First-principles data

Crystal, Space group, Case, Functional, Computed smallest direct gap [eV], measured
GaAl2P3, C2221, -, HSE06, 2.299, -
Mg2CdZnO4, P4mm, "-4.5% biaxial strain in the (001) plane, other dimensions held", PBEsol, 2.355, -
Rb2Mg2PSb, P4mm, -, evGW0@r2SCAN, 2.224, -
BaBTe3, P1, -, r2SCAN0, 2.142, -
CsRbS, R-3m, -, PBEsol, 2.294, -
CsKAs2O4, C2, -, r2SCANh, 3.852, -
Cd2Pb2SeS3, C2, cell parameters taken from Cd2Hg2SeS3, HISS, 1.607, -
GaAl2As3, P3m1, -, LDA, 1.116, -
MgSc2GeO6, P-3m1, -, HSE06, 0.876, -
MgHgO2, R-3m, -, HSE06, 3.641, -
K2SnMg2Te4, C2/m, -, HSE06, 1.779, -
InGaAl2N3As, Cm, -, LDA+SOC, 0.572, -
anatase TiO2, -, under biaxial strain of -0.8% in the (001) plane, MS2, 2.917, "unstrained TiO2 (anatase, I41/amd): smallest direct gap = 3.5 eV"
AgTaCl6, R-3, under biaxial strain of +0.75% in the (0001) plane, PBEsol, 1.866, -
K2Mg3GeP4, C222, -, HSE06, 2.071, -
K3In2Cl5, I4/mmm, cell parameters taken from K3In2Br5, PBEsol, 2.183, -